First-principles data

## MnNi12Ag3 (space group P4/mmm, No. 123)
PET-OMat-S (machine-learned potential) results
formation energy from the elements: 0.14 eV/atom

## ordered Hf0.8Zr0.2S1.6Te0.4 (space group C2/m, No. 12)
vdW-DF results
remark: doubtful: it includes the strain energy of another functional's geometry
formation energy from the elements: -1.66 eV/atom